{"formula": "tetragonal CaMg2H6", "sg": "No. 123", "xc": "HSE06", "remark": "without LO-TO splitting", "highest optical phonon frequency at Γ [cm-1]": 1773}
{"formula": "hexagonal HfAu2", "sg": "No. 191", "xc": "N12", "lowest zone-center optical phonon frequency (negative if imaginary) [cm-1]": 72.31}
{"formula": "orthorhombic ordered WSi0.25Ge1.75", "sg": "No. 44", "xc": "r2SCAN", "E_form [eV atom⁻¹]": 0.08}
{"formula": "MgBe2Zn2Se5", "sg": "R3m", "xc": "r2SCAN", "electron effective mass m* [m0]": 0.19}
{"formula": "tetragonal BaMg2Cu2", "sg": "No. 139", "case": "constrained to the CaMg2Cu2 lattice", "xc": "optB88-vdW", "density of states N(E) averaged over approximately EF ± 0.2 eV [states/eV per atom]": 0.507}
{"formula": "rhombohedral TaMo2N3", "sg": "No. 155", "xc": "PET-OMat-S (machine-learned potential)", "C44 [GPa]": 160.4, "Poisson's ratio from the Hill-averaged bulk and shear moduli": 0.287, "polycrystalline longitudinal sound velocity [km s⁻¹]": 7.392, "polycrystalline transverse sound velocity [km s⁻¹]": 4.041, "elastic Debye temperature θD [K]": 614.2}
{"formula": "BaH4O2BrCl", "sg": "Cm", "xc": "MS1", "electron effective mass m* [m0]": 0.53}
{"formula": "tetragonal beryllium telluride (BeTe)", "sg": "No. 136", "xc": "r2SCAN", "lowest zone-center optical phonon frequency (negative if imaginary) [cm-1]": 23.92, "lattice thermal conductivity at room temperature, averaged over x, y and z [W m-1 K-1]": 26.97, "phonon thermal conductivity perpendicular to the c-axis at room temperature [W m-1 K-1]": 21.25, "c-axis component of the lattice thermal conductivity tensor at room temperature [W m-1 K-1]": 38.41, "average lattice thermal conductivity of the isotopically pure crystal at room temperature [W m-1 K-1]": 32.90}
{"formula": "cubic MgHf3N4", "sg": "No. 221", "xc": "GAM", "remark": "without LO-TO splitting", "highest optical phonon frequency at Γ [cm-1]": 496}
{"formula": "cubic N2H8AtCl", "sg": "No. 216", "xc": "rVV10", "direction-averaged hole mass mh (harmonic mean) [m0]": 1.881, "energy of mixing ΔE_mix (reference states: NH4At and NH4Cl, both in space group P-43m) [meV/atom]": 28.30}
{"formula": "rhombohedral Sc3N2", "sg": "No. 166", "xc": "LDA", "remark": "without LO-TO splitting", "highest optical phonon frequency at Γ [cm-1]": 543}
{"formula": "tetragonal PdNiSn4", "sg": "No. 123", "case": "P = 6 GPa", "xc": "HSEsol", "calculated band gap [eV]": 0.00}
{"formula": "tetragonal BaAu2O4", "sg": "No. 88", "case": "+1.2% axial strain in the [001] direction", "xc": "PBEsol", "strain energy Es [meV/atom]": 1.054, "uniaxial stress (tension positive) [GPa]": 1.884}
{"formula": "Cs3KAu2As2", "sg": "Pm", "xc": "PBEsol+D3(BJ)", "calculated band gap [eV]": 0.68}
{"formula": "tetragonal YAlO2S", "sg": "No. 99", "xc": "LAK", "V/N [Å^3/atom]": 14.9}
{"formula": "elpasolite Cs2KCuF6", "xc": "MACE-MPA-0 (machine-learned potential)", "V/N [Å^3/atom]": 19.0}